Simulation summary

With r2SCAN on r2SCAN+rVV10 geometries, we obtain for a Cl atom (bonded to 3 W of the surface; one of 3 alike) of reacted WOCl4 (split into ClOW (on W) and 3 × Cl (on W)) on bare (110)-oriented tungsten surface (coverage = 0.88/nm2) (remark: other products may be lower) a Bader charge of Cl (ground state) of -0.64 e, a Bader charge of Cl (with the core hole, counting its charge) of -0.13 e and an adsorbate's gain of Bader electrons with the core hole (which overstates the charge transfer) of 0.56. With r2SCAN on r2SCAN+rVV10 geometries, we obtain for a Cl atom (in Cl3W; bonded to W; accepting an H bond from O; one of 3 alike) of the adsorbed product of the step O-H* + O-WCl4* → (O)2WCl3* + HCl (earlier: WCl5 binds at O-H and loses Cl as HCl) on hydroxylated α-Al2O3(0001), with 15.3 bridging OH per nm² (coverage 0.73 per nm²) (remark: the product may have lower forms) a Bader charge of Cl (ground state) of -0.62 e and a range of the initial-state Cl 2p3/2 shifts over the like atoms (highest less lowest) of 0.63 eV. Calculations on a Cl atom (bonded to Cl, and to Zr of the surface) of intact adsorbed Cl2 on bare monoclinic ZrO2(-111) (coverage 0.75 per nm²) with r2SCAN on r2SCAN+rVV10 geometries (remark: at best metastable, as a reacted form is lower; less sure, as electrons probably drifted into a level that the hole pulls down) yield a Bader charge of Cl (with the core hole, counting its charge) of 0.28 e and an adsorbate's gain of Bader electrons with the core hole (which overstates the charge transfer) of 0.53. Calculations on Cl on Mo's site in Mo (Im-3m) (108-site supercell) with r2SCAN yield a Bader charge of Cl of -0.79 e, a shortest Cl-Mo distance of 2.52 Å, a displacement of Cl off the lattice site of 0.40 Å, a coordination number of Cl of 5, a relaxation volume of 1.0 Å³ and a lowest principal value of the elastic dipole tensor of 1.4 eV. With r2SCAN on r2SCAN+rVV10 geometries, we obtain for a Cl atom (in Cl3Si; bonded to Si; one of 3 alike) of the adsorbed product of the step O-H* + SiCl4 → O-SiCl3* + HCl on hydroxylated wurtzite-phase ZnO(10-10) carrying 3.0 terminal and 3.0 bridging OH with 3.0 co-adsorbed H2O per nm² (coverage = 0.75/nm2) (remark: the product may have lower forms) a Bader charge of Cl (ground state) of -0.75 e, a Bader charge of Cl (with the core hole, counting its charge) of 0.01 e, an adsorbate's gain of Bader electrons with the core hole (which overstates the charge transfer) of 0.13 and a range of the initial-state Cl 2p3/2 shifts over the like atoms (highest less lowest) of 0.13 eV. With r2SCAN on r2SCAN+rVV10 geometries, we obtain for a Cl atom (in Cl3Hf; bonded to Hf, and to Y of the surface; one of 2 alike) of reacted HfCl4 (split into Cl3Hf (on O and Y) and Cl (on Y)) on Y2O3(111) (bixbyite, clean surface) (coverage = 0.52/nm2) (remark: other products may be lower) a Bader charge of Cl (ground state) of -0.75 e, a Bader charge of Cl (with the core hole, counting its charge) of 0.02 e, an adsorbate's gain of Bader electrons with the core hole (which overstates the charge transfer) of 0.22 and a range of the initial-state Cl 2p3/2 shifts over the like atoms (highest less lowest) of 0.16 eV. Calculations on a Cl atom (bonded to Al; accepting an H bond from O; one of 3 alike) of intact adsorbed AlCl3 on OH/H-terminated AlN(10-10) (one OH on each top-layer Al, one H on each top-layer N) (coverage = 1.08/nm2) with r2SCAN on r2SCAN+rVV10 geometries (remark: the surface is metastable, as it has a lower form; a bond of the surface opens) yield a Bader charge of Cl (ground state) of -0.81 e, a Bader charge of Cl (with the core hole, counting its charge) of 0.02 e, an adsorbate's gain of Bader electrons with the core hole (which overstates the charge transfer) of 0.11 and a range of the initial-state Cl 2p3/2 shifts over the like atoms (highest less lowest) of 0.28 eV. Calculations on a Cl atom (in Cl5Si2; bonded to Si; Cl-Si 2.09 Å; one of 2 alike) of reacted Si2Cl6 (split into Cl5Si2 (on Cu) and Cl (on Cu)) on bare (100)-oriented copper surface (coverage = 0.99/nm2) with r2SCAN on r2SCAN+rVV10 geometries (remark: other products may be lower) yield a Bader charge of Cl (ground state) of -0.74 e, a Bader charge of Cl (with the core hole, counting its charge) of -0.07 e, an adsorbate's gain of Bader electrons with the core hole (which overstates the charge transfer) of 0.67 and a range of the initial-state Cl 2p3/2 shifts over the like atoms (highest less lowest) of 0.34 eV.